When a cadmium-for-lithium substitution ($\mathrm{Cd_{Li}}$) in H$_{6}$Li$_{2}$O$_{6}$Pt (space group P-3) (1 in every 6 substituted) is calculated with rev-vdW-DF2 (remark: doubtful), the net spin moment of the cell is 0.490 μB and the largest spin moment on one atom is 0.089 μB.
We ran r²SCAN on a lead-for-gallium substitution ($\mathrm{Pb_{Ga}}$) in C$_{2}$GaNb$_{3}$ (space group P6$_{3}$/mmc) (1 in every 8 substituted) and found that its density of states within about 0.4 eV of the Fermi level is 0.311 states/eV per atom.
We ran HSE12s on a tin-for-silicon substitution ($\mathrm{Sn_{Si}}$) in Sc$_{3}$SiTe$_{2}$ (space group C2/m) (1 in every 6 substituted) and found that its density of states within about 0.4 eV of the Fermi level is 0.326 states/eV per atom.
We ran vdW-DF-cx on a neutral Ni vacancy in Ti2CoNi2Si10 (space group R-3m) (45-atom cell) and found that its density of states within about 0.4 eV of the Fermi level is 0.339 states/eV per atom.